DFT results

B1 sodium bromide by DFT (PBEsol) -> bulk modulus 22 GPa; vs observed: bulk modulus 20.3 GPa (piston volume)